Mo3ReS8 in P-6m2; PBE+D3(BJ); lowest zone-center optical phonon frequency (negative if imaginary) 24.02 cm-1